Formula  Symmetry  Method  Theoretical band-gap energy [eV]
triclinic C16H20Cl2FeMnN6O2  P-1, No. 2  r²SCAN+rVV10  2.69
Hf2ZrNi4Bi2Sb2  I-42m  HSE  0.81
monoclinic SrCa3Sn4O12  Pm, No. 6  HSE  3.98
rhombohedral NaMgAl(SO4)3  R3c, No. 161  HSE  7.47